Computed values

Compound; Symmetry; Theory; Volume [Å3/atom]
AuCuIn4; P4/mmm; r2SCAN; 22.2
tetragonal CdK2GeS4; I-4; HSE06; 27.6